First-principles data

Task: estimate the HSE06 result for rhombohedral BaMgPdAl (R3m) (remark: doubtful: it includes the strain energy of another functional's geometry).
Answer: formation energy -0.49 eV/atom